Computed values

Task: estimate the DFT-r2SCAN result for a free-standing 1.1 nm thick (111) film of Rh [Fm-3m] (5 atomic layers, with 8 O atoms/nm² adsorbed in an ordered layer on the top face) (remark: magnetic here, unlike the bulk, perhaps spuriously; functionals differ widely on its moments).
Answer: DOS at EF per conductor atom 1.22 states/(eV atom)